DFT results

tetragonal TaPd2Ni (space group P4/mmm), -1.2% (001) biaxial strain; DFT-PBEsol; electronic density of states near the Fermi level (within about 0.2 eV): 1.644 states/eV per atom; average vF: 1.846 10⁵ m/s; DOS spin polarization near EF: 8.01 %; largest atomic spin magnetic moment: 0.101 μ_B; E_strain: 4.420 meV per atom; average of the two in-plane principal stresses (tension taken as positive): -4.201 GPa
cubic SrPdF6 (space group Fm-3m), +2% (001) biaxial strain; DFT (r2SCAN); average high-frequency dielectric constant: 2.133; n∞ (orientational average): 1.460; refractive index difference ne − no: 0.003